[r2SCAN on HSE06 geometries] 4H-SiC (P6₃mc, #186), pair made of O replacing C and the C vacancy (O_C–V_C), 4H crystal, complex on hexagonal (h) and cubic (k) carbon sites, Q = -1, electron spin 1/2, roughly Cs geometry: net spin on all the C atoms = 0.32 electrons, net spin on all the O atoms = 0.03 electrons, net spin on all the Si atoms = 0.65 electrons